First-principles data

Formula & Symmetry & Case & Functional & Result \\
\hline
Ti$_3$MoCo$_2$Si$_3$ & Amm2 & (010) face, thickness t = 21.5 Å & r2SCAN meta-GGA & computed band gap 0.00 eV \\
ZrNi$_5$Si & P4/mmm & neutral Si self-interstitial, 28 atoms per supercell & HSE06 hybrid DFT & D(E) averaged from about 0.4 eV below to about 0.4 eV above E$_F$ 0.330 states/eV per atom \\
Cd$_4$ZnSeTe$_4$ & R3m & (11$\bar{2}$0) face, thickness t = 6.7 Å & HSE06 hybrid DFT & electron affinity χ 3.55 eV \\
W$_2$SeTe$_3$ & Cm & two-dimensional structure, thickness of 2 layers & r2SCAN+rVV10 & computed band gap 1.00 eV \\